DFT results

Q: What does RPBE give for Ag(Al) in CsCl-type NiAl (remark: not checked against measurements)?
A: The V_rel is 4.9 Å^3, the biaxial strain coefficient of the formation energy, (001) plane, tensile strain positive is -32 meV/% and the strain derivative of the defect formation energy under uniaxial tension along [100] is -10 meV/%.

Q: What does r2SCAN give for Al on Zn's site next to N on O's site in wurtzite ZnO (P63mc) (charge 0, Cs symmetry, atom: the defect's Al, with 1 N and 3 O as neighbours)?
A: The single-atom spring constant k_max along the stiffest direction with all other atoms clamped is 27.8 eV/Å², the second-largest eigenvalue of the single-atom Hessian (all other atoms frozen) is 22.3 eV/Å² and the smallest eigenvalue of the on-site force-constant matrix with all other atoms held fixed is 21.6 eV/Å².

Q: What does r²SCAN+rVV10 give for Hf(MeCp)2Me(OMe) adsorbed on α-cristobalite SiO2(101) with 4.9 single silanols per nm² (coverage 0.61 per nm², intact) (remark: this method missed its lab check)?
A: The E_ad (negative values indicate attraction to the surface) is -1.14 eV.

Task: estimate the CCSD(T)//ωB97X-D3(BJ) result for the gas-phase dissociative ionization e⁻ + AsH(OH) → AsH + OH⁺ + 2 e⁻ (remark: not checked against measurements).
Answer: thermodynamic energy threshold E_thr at 0 K 16.16 eV

Q: What does r²SCAN+rVV10 give for Ta(NMe2)5 adsorbed on bare TiN(100) (coverage 0.86 per nm², intact)?
A: The surface deformation energy is 0.98 eV, the adsorbate deformation energy is 4.74 eV, the interaction term of the adsorption energy, with adsorbate and surface in their deformed geometries is -7.62 eV and the non-local van der Waals contribution to the adsorption energy is -1.52 eV.

Task: estimate the HSE06 (partly with r²SCAN force constants) + T-matrix and Boltzmann transport result for Au on Mg's site in MgO (Fm-3m) (charge -1, no free-carrier scattering, 1e20 defects/cm³) (remark: the same calculation in r2SCAN missed its lab check on dopants that give free carriers; the defect's scattering is probably a little low; may not be converged in the phonon mesh).
Answer: phononic thermal conductivity k_ph at 200 K 50.3 W/mK, phononic thermal conductivity k_ph at 400 K 29.5 W/mK and phononic thermal conductivity k_ph at 600 K 20.0 W/mK

Task: estimate the PBEsol (partly with r²SCAN force constants) + T-matrix and Boltzmann transport result for Oᵢ in 3C-GaP (charge state -2, free-carrier scattering neglected, defect concentration 1 × 10²⁰ cm⁻³) (remark: the same calculation in r2SCAN missed its lab check on dopants that give free carriers; the defect's scattering is probably a little low).
Answer: lattice thermal conductivity at room temperature with defect scattering from force-constant changes only (defect mass neglected) 38.9 W/mK

Task: estimate the a collision-limit estimate on PBE0-D3(BJ) result for the gas-phase reaction ZnHCl → ZnCl + H (remark: not checked against measurements).
Answer: upper bound on log10(k∞/s⁻¹) at 200 °C -18.7, upper bound on log10(k∞/s⁻¹) at 300 °C -12.5 and upper bound on log10(k∞/s⁻¹) at 400 °C -8.2